{"compound": "LaGaAl", "space_group": "P63/mmc", "system": "Si substituting for Al, 1 in 8", "method": "HSE06", "substitutional energy [eV]": -0.5}